With r²SCAN+rVV10, we obtain for the band of the O-H stretch of OH bonded to Si (one mode per cell) at the reacting site before the step O-SiMe3* + SiCl4 → O-SiCl3* + SiMe3Cl (earlier: SiMe3(NMe2) binds at O-H and loses NMe2 as HNMe2) on α-cristobalite SiO2(101) with 4.9 single silanols per nm² (1.6 nm² cell) (remark: such values missed their lab check in r2SCAN+rVV10) a band position (harmonic approximation) of 3783 1/cm, an anharmonicity-corrected wavenumber (Morse model) of 3594 1/cm and a ν̃_harm with H replaced by ²H of 2755 1/cm.